Calculated properties

With r2SCAN, we obtain for Co1 Sb1 Se1 (P2₁3) a bulk modulus B0 of 110 GPa.